DFT results

Formula; Space group; System; Theory; Remark; Result
oxygen vacancy near the a-HfO2/a-SiO2 interface (model 2); -; 1.0 Å into the amorphous HfO2 from interface 1, total charge 0, reaction: the O vacancy + H2 → 2 H on its cations; RPBE; "one path at one site in one model; the H2 is bound to the site; not checked against measurements"; reverse barrier 1.18 eV
anatase TiO2 (I41/amd) with a 3.12% Zr fraction on the Ti sublattice (9.1×10²⁰ cm⁻³); -; periodic neutral impurities, r2SCAN lattice of the undoped host; DFT-r2SCAN; not checked against measurements; "mean linear lattice strain if the cell were freed 0.267 %; lattice strain along c if the cell were freed 0.455 %; lattice strain perpendicular to c if the cell were freed 0.173 %; linear lattice strain per dopant density 2.92 Å³; calculated change in the band gap from the dopants' lattice strain alone 0.001 eV"
β-Si3N4(0001) terminated with 6.0 NH2/nm² and 6.0 NH/nm²; -; etch step (*N)2(*NH)Si(NH2) + HI(g) → (*N)2(*NH)SiI + NH3(g) (HI replacing NH2), surface area of 1.50 nm² per cell; HSE06-D3(BJ)//r2SCAN+rVV10; "r2SCAN+rVV10 missed its lab check on barriers; a higher saddle may lie on the way; the saddle covers only a later part of the step; the saddle may be that of another motion"; activation barrier (from the adsorbed state) 2.04 eV
monoclinic zirconium oxide; -; Pt atom occupying a Zr lattice site (Pt_Zr), spin state with total moment 1 μB for defect charge -1 and 0 μB for defect charge -2, metastable form of the defect at charge -1; DFT-HSE06; "one charge is never the lowest (negative U); such values missed their lab check"; emission width at 0 K (electron capture at charge -1) 0.50 eV
zincblende zinc(II) sulfide; No. 216; Pd atom occupying a Zn lattice site (Pd_Zn); DFT-HSE06; -; "distance from the Pd atom to its nearest neighbour, S (charge -2) 2.30 Å; displacement of the Pd atom from the lattice site (charge -2) 0.73 Å"
gallium substituting for hafnium near the interface of amorphous HfO2 on amorphous In3GaZn2O8; -; 1.9 Å from interface 1 in a-HfO2, coordinated by 8 O; DFT-HSE06; "one site in one model; includes a wider rearrangement of the stack; involves a charge at which the stack's own anions bond to each other; not converged with the cell's size; this method missed its lab check"; effective correlation energy U (charge 0) -1.05 eV
As2Se3 (amorphous); -; one H2 molecule, diffusion bottleneck in a single cell, its center 2.39 Å from the closest atom of the guest-free glass, closest contact d(H–Se) = 2.46 Å; r2SCAN+rVV10; "not checked against measurements; a learned potential made the glass; a lower path may be missing; the top is approximate, as no saddle converged"; "barrier to permeation (highest point of the easiest path through the glass, relative to the free gas) 0.45 eV; barrier to diffusion (highest point of the easiest path through the glass, relative to the lowest site) 0.57 eV; zero-point correction to the barrier to permeation 0.09 eV"
Ru; P63/mmc; cleavage through a sheet of Ta on Ru sites in the (0001) plane, 7.9 Ta per nm² or 1 per 2 primitive cells of the plane, neutral cell, cut between atomic planes 2.13 Å apart, with Ta on the relaxed surface after cleaving; DFT-r2SCAN; -; work function (of the face with Ta) 5.0 eV
tellurium-doped AlSb (F-43m) with a dopant concentration of 2.7×10²⁰ atoms/cm³ (1.56% of the antimony replaced); -; periodic impurity array (q = 0), undoped r2SCAN+rVV10 latt. params., w/o SOC; DFT-r2SCAN; not checked against measurements; number of free electrons per dopant 1
monoclinic HfO2; P21/c; Sr on Hf's site next to interstitial Li, net spin 1 μB at charge +2 and 0 μB at charge +1; HISS; "the carrier changes its orbital on the way; the host also self-traps holes; such barriers missed their lab check, and real ones can be far lower"; Marcus capture barrier (hole capture at charge +1) 0.06 eV
amorphous In-Ga-Zn oxide (In:Ga:Zn = 3:1:1); -; "O atom (bonded to 3 In and 1 Ga; 3.93 Å from the defect) at an O vacancy with one H 4.0 Å away (charge -1; as H on metal; the missing O was bonded to 2 In and 2 Zn; the metals nearest to the vacant site are Ga at 1.6 Å, In at 1.6 Å, Zn at 2.1 Å, Ga at 3.2 Å and Zn at 3.4 Å)"; HSE06 on r2SCAN geometries; "such values missed their lab check; a learned potential made the glass; it may ionize in a larger cell; metals trap two of the electrons, and in HSE06 such forms are almost never as stable as charge +1"; quadrupole coupling C_Q of ¹⁷O 1.76 MHz
InP (indium monophosphide); -; Si interstitial (Si_i), q = +2; r2SCAN + T-matrix; "not checked against measurements; the defect's scattering is probably a little low; a charged defect's resonance can depend on the cell's size"; lowest resonant phonon-scattering frequency (sharp or broad, from the scattering phase shifts) 2.4 THz
zincblende Si0.5Ge0.5; No. 216; P–Sb defect pair (P_Ge–Sb_Si), an ordered alloy, charge +1, spin 1/2, about C3v symmetry, nucleus: Si with 4 Ge at 2.40 Å, 5.83 Å from the atom with the most spin, mean of 3 alike; r2SCAN on HSE06 geometries; the isotropic part lacks core polarization; "isotropic ²⁹Si hyperfine coupling a -25.1 MHz; axial ²⁹Si hyperfine coupling b (A∥ = a + 2b) -1.18 MHz"
wurtzite AlN with Be on 16.7% of the cation sites and Ti on 16.7% of the cation sites; -; stress-free, one quasi-random Al32Be8Ti8N48 cell, uniform polarization reversal through the layered hexagonal structure; HSE06 on r2SCAN+rVV10 geometries; not checked against measurements; switching barrier 136.8 meV per formula unit
α-quartz SiO2(0001) with 9.7 geminal silanols per nm², then modified (added HCl: 4.2 per nm²); -; recoil ejection of HCl from the surface, kick along the outward normal to the group HCl as a whole, which has no covalent bonds to the surface and whose H lies 0.93 Å below the highest atom, 1.44 nm² cell at 0 K, one trajectory after a recoil of 0.381 eV; r2SCAN molecular dynamics; may be off, as the trajectory didn't conserve energy well; "gain in potential energy (at 35.8 fs) 0.02 eV; gain in potential energy (at 74.8 fs) 0.06 eV; gain in potential energy (at 113.8 fs) 0.08 eV; gain in potential energy (at 157.3 fs) 0.11 eV; gain in potential energy (at 203.8 fs) 0.12 eV; gain in potential energy (at 254.8 fs) 0.14 eV"
the reaction C2H2* → 2 CH* on Al/Co-terminated CoAl(110) precovered with 4.4 AlCl per nm²; -; 0.91 nm² cell; optB88-vdW//rev-vdW-DF2; "the same calculation in rev-vdW-DF2 missed its lab check on clean surfaces' barriers; the barrier may be too high, as the path starts above the reactants' lowest state; any barrier to entering the layer is left out"; energy of the transition state relative to the gas-phase reactant -1.18 eV